DFT results

formula; symmetry; case; method; average volume per atom [Å³/atom]
Cs₂Na₂OAt₂; I4/mmm, #139; -; PET-MAD-S 1.6 (machine-learned potential); 38.1
BeTe; F-43m; +0.5% biaxial strain in the (111) plane; DFT-r2SCAN; 22.9
TaAu₅; P6̄2m, #189; -; DFT-HSE06; 17.3
Sr3Ca3CoCu2Al3; Cm; -; HSE12; 31.4
Ga3SbN2; Cmc21; -; DFT (LDA); 15.3
In₂Ga₃AlP₂As₄; P1, #1; -; DFT-r2SCAN; 23.6
NiAlH6; R-3; -; DFT-r2SCAN; 7.8
Ti₂IrRh₃Sn₂; C222, #21; -; r²SCAN+SOC; 15.6
ZnV2Ga4; I4/mmm; -; DFT-HSE06; 15.4
CaCo₃SnGe; P6̄m2, #187; -; DFT-r2SCAN; 16.0
BeHg2Te3; Cmc21; -; DFT-r2SCAN; 30.4
BeCdGe2As4; I-42m; -; DFT-PBEsol; 22.1